Computed values

Fm-3m CaF2(111) on P-3m1 HfSe2(0001) was studied in r2SCAN+rVV10 with HSE06 band edges, where its valence offset (film less substrate) equals -3.74 eV and its conduction offset (film less substrate) equals 4.76 eV.

Within r2SCAN+rVV10 with HSE06 band edges, a MgF₂ (100)/La₂Zr₂O₇ (110) stack is found to have a valence offset (film less substrate) of -3.78 eV and a conduction offset (film less substrate) of 0.303 eV.